First-principles data

r2SCAN+rVV10 run on bare InP(110), Si atom (bonded to N and 3 C) of intact adsorbed SiMe3(NMe2), coverage 0.68 per nm² finished: bond length Si-N = 1.82 Å, shortest bond length Si-C = 1.86 Å, longest bond length Si-C = 1.87 Å, height above the adsorbate-free surface's top heavy atom = 3.2 Å